Computed values

orthorhombic CaLaPt<sub>2</sub> (Amm2, #38)
functional: r²SCAN
resistivity ρ<sub>a</sub> at room temperature: 17 uOhm cm
ρ<sub>b</sub>(300 K): 18 uOhm cm
ρ (I ∥ c) at room temperature: 24 uOhm cm

thoreaulite (SnTa<sub>2</sub>O<sub>6</sub>)
functional: r²SCAN
largest ω<sub>LO</sub> among the polar modes: 922 cm^-1

trigonal ordered CuGa<sub>0.5</sub>Al<sub>0.5</sub>O<sub>2</sub> (P-3m1, #164)
functional: r²SCAN
c<sub>v</sub> at 298 K: 0.511 J g⁻¹ K⁻¹

Ba3CaSn2O6 (P-3m1), electrons
functional: HSE06 with spin–orbit coupling
Seebeck coefficient S at room temperature and doping concentration 1e+18 cm⁻³: -497 μV K⁻¹
Seebeck coefficient S at room temperature and doping concentration 1e+19 cm⁻³: -302 μV K⁻¹
Seebeck coefficient S at room temperature and doping concentration 1e+20 cm⁻³: -135 μV K⁻¹
Seebeck coefficient S at room temperature and doping concentration 1e+21 cm⁻³: -64 μV K⁻¹

KZn(BH4)Cl2 (P21/m, no. 11)
functional: r²SCAN
volume: 17.3 Å^3/atom

stannite-type CuZn<sub>2</sub>InSe<sub>4</sub>
functional: r²SCAN
√⟨u²⟩ per Cartesian component for Cu at 0 K: 0.054 Å
√⟨u²⟩ per Cartesian component for Zn at 0 K: 0.049 Å
√⟨u²⟩ per Cartesian component for In at 0 K: 0.041 Å
√⟨u²⟩ per Cartesian component for Se at 0 K: 0.042 Å

rhombohedral Mn<sub>2</sub>ZrSnO<sub>6</sub> (R3, #146)
functional: r²SCAN+U
average vibrational frequency of the manganese atoms: 187 cm^-1
average vibrational frequency of the zirconium atoms: 221 cm^-1
average vibrational frequency of the tin atoms: 211 cm^-1
average vibrational frequency of the oxygen atoms: 415 cm^-1

In8As7P (F-43m), As 3d5/2 core level
functional: HSE
binding energy relative to the valence band maximum: 39.75 eV

monoclinic Zn<sub>4</sub>(P<sub>2</sub>S<sub>6</sub>)<sub>3</sub> (C2/m, #12), hole carriers
functional: HSE06 with spin–orbit coupling
Seebeck coefficient S at T = 600 K and doping concentration 1e+18 cm⁻³: 662 μV K⁻¹
Seebeck coefficient S at T = 600 K and doping concentration 1e+19 cm⁻³: 464 μV K⁻¹
Seebeck coefficient S at T = 600 K and doping concentration 1e+20 cm⁻³: 267 μV K⁻¹
Seebeck coefficient S at T = 600 K and doping concentration 1e+21 cm⁻³: 78 μV K⁻¹

juangodoyite Na<sub>2</sub>Cu(CO<sub>3</sub>)<sub>2</sub>
functional: r²SCAN
c<sub>v</sub> at 298 K: 0.787 J g⁻¹ K⁻¹

tetragonal GaO (P4<sub>1</sub>2<sub>1</sub>2, #92), conduction-band electrons
functional: r²SCAN with spin–orbit coupling
Seebeck coefficient S at T = 600 K and doping concentration 1e+18 cm⁻³: -707 μV K⁻¹
Seebeck coefficient S at T = 600 K and doping concentration 1e+19 cm⁻³: -509 μV K⁻¹
Seebeck coefficient S at T = 600 K and doping concentration 1e+20 cm⁻³: -315 μV K⁻¹
Seebeck coefficient S at T = 600 K and doping concentration 1e+21 cm⁻³: -144 μV K⁻¹

cubic ordered Mg<sub>0.75</sub>Zn<sub>0.25</sub>S (P-43m, #215)
functional: r²SCAN
vibrational free energy F<sub>vib</sub> at T = 50 K: 44 meV atom⁻¹
vibrational free energy F<sub>vib</sub> at T = 100 K: 42 meV atom⁻¹
vibrational free energy F<sub>vib</sub> at T = 200 K: 29 meV atom⁻¹
vibrational free energy F<sub>vib</sub> at T = 298 K: 6 meV atom⁻¹
vibrational free energy F<sub>vib</sub> at T = 600 K: -104 meV atom⁻¹
vibrational free energy F<sub>vib</sub> at T = 1000 K: -308 meV atom⁻¹